DFT results

TaPt6Al [P4/mmm, tetragonal] was studied in LDA, where its electronic density of states near the Fermi level (within about 0.2 eV) equals 0.209 states/eV per atom. SrPtAgGe2 [I-4m2] was studied in HSE06, where its cell volume per atom equals 21 Å³ per atom. Within r2SCAN+D3(BJ), ordered Ga0.6In0.4As0.8Sb0.2 [R3m, rhombohedral] is found to have a cell volume per atom of 26 Å³ per atom. Within r2SCAN, YCoGa2 [Cmcm, orthorhombic] is found to have a cell volume per atom of 17 Å³ per atom. SnWS4 [P2/m, monoclinic] was studied in LDA, where its electronic density of states near the Fermi level (within about 0.2 eV) equals 0.281 states/eV per atom. CaAl2S4 [I422, tetragonal] was studied in PBEsol, where its static dielectric constant equals 12. ordered FrTlI0.5Br1.5 [Pm, monoclinic] was studied in HSE06, where its calculated bandgap equals 3.9 eV. Within PBEsol, Ti8Zn3Pt [C2/m, monoclinic] is found to have a cell volume per atom of 16 Å³ per atom. Within PBEsol, Mn2OSe [I-42d] (on the lattice of Zn2OSe) (remark: without LO-TO splitting) is found to have a maximum zone-center phonon frequency (no LO-TO splitting) of 458 1/cm. Within r2SCAN, CuZnInSe3 [Cm, monoclinic] is found to have a lowest Γ-point phonon frequency excluding acoustic modes (imaginary reported as negative) of 53.29 1/cm. Within PBEsol, BaSrNF [R3m] (remark: doubtful) is found to have an average electron effective mass of 0.33 m_0. Within MS1, BaPbWO6 [P312] (remark: doubtful) is found to have a mh* (harmonic average over directions) of 5.195 m_0. Ba2RuRhGe2 [P-4m2, tetragonal] was studied in PBEsol, where its calculated bandgap equals 0.0 eV. Within r2SCAN, CsRbAuP [Ama2, orthorhombic] (remark: doubtful) is found to have a static dielectric constant of 14. Zn2SnSe3S [Cm, monoclinic] was studied in M06-SX, where its mixing enthalpy with respect to I-42m Zn2SnSe4 and I-42m Zn2SnS4 equals 3.710 meV per atom. YRhBC [P4/nmm] was studied in PET-OMat-S (machine-learned potential), where its E_f equals -0.6 eV per atom.